Q: What does AM05+U give for rhombohedral HoKSe₂ in R-3m (in the unit cell of HoTlSe₂) (remark: doubtful: the run may have ended in a false, metastable or unconverged electronic or spin state)?
A: The magnetization M is 0.97 Bohr magnetons per atom.

Q: What does HSE06 give for TiCu2Al in P4/mmm?
A: The theoretical band gap is 0.00 eV.